Calculated properties

TiN(111), with a full layer of O in the places of the next N, and H on one O in three, C atom (bonded to 3 H and Ga; one of 3 alike) of intact adsorbed GaMe3, coverage 1.08 per nm² / r²SCAN+rVV10 (remark: an idealized termination) / smallest bonded C–H distance: 1.09 Å / d_max(C–H): 1.10 Å / d_C-Ga: 1.99 Å / height z (z = 0 at the top heavy atom of the adsorbate-free surface): 2.7 Å
amorphous multicomponent oxide with In, Ga and Zn cations in a mole ratio of 2:3:1, O atom (bonded to 4 In at 2.13 to 2.28 Å), quenched structure 2, no defects / r2SCAN (remark: such values missed their lab check; a learned potential made the glass) / C_Q(¹⁷O): 4.12 MHz / ηQ: 0.17